Simulation summary

Task: estimate the one-shot HSE06 on r2SCAN+rVV10 orbitals and geometries result for a free-standing (112) slab of tetragonal (P42/nmc) ZrO2 with 8 cation layers (1 adsorbed H2O per face per 37 Å² surface unit cell, indices based on a 3.6 × 3.6 × 5.2 Å unit cell) (remark: the same calculation in r2SCAN+rVV10 missed its lab check; it may have no barrier to the lower form; only metastable).
Answer: surface energy (mean of both faces, relative to the crystal and free H2O at 0 K) 0.59 J m⁻² and average adsorption energy E_ads per H2O molecule, referenced to the clean slab (negative if favourable) -2.344 eV

Q: What does one-shot HSE06 on r2SCAN+rVV10 orbitals and geometries give for a freestanding (-111)-oriented monoclinic Hf0.5Zr0.5O2 (P21/c) thin film with a thickness of 5 cation layers (Hf planes alternating with Zr planes, HCl coverage: 1 per 44 Å² cell on each face) (remark: not checked against measurements)?
A: The surface energy (mean of both faces, relative to the crystal and free HCl at 0 K) is 0.43 J m⁻², the E_rel w.r.t. monoclinic P21/c bulk and HCl(g) at 0 K is 118.3 meV per cation and the average adsorption energy E_ads per HCl molecule, referenced to the clean slab (negative if favourable) is -1.787 eV.

Q: What does LDA on r2SCAN+rVV10 geometries give for a freestanding (100)-oriented monoclinic HfO2 (P21/c) thin film with a thickness of 6 cation layers (H2O coverage of 2 per 27 Å² on each side) (remark: the same calculation in r2SCAN+rVV10 missed its lab check)?
A: The surface energy (mean of both faces, relative to the crystal and free H2O at 0 K) is -0.55 J m⁻² and the average adsorption energy E_ads per H2O molecule, referenced to the clean slab (negative if favourable) is -2.194 eV.